- Cu (Fm-3m), Ta-C pair (Ta on Cu's site and interstitial C), 108-site supercell, 1.98 Å apart, sharing 4 host neighbours, C beside 5 Cu: DFT (r2SCAN) change in the relaxation volume on pairing 0.9 Å³, largest displacement of a host atom 0.17 Å, Bader charge of Ta 1.33 e, shortest Ta-Cu distance 2.56 Å, displacement of Ta off the lattice site 0.13 Å, Bader charge of C -1.15 e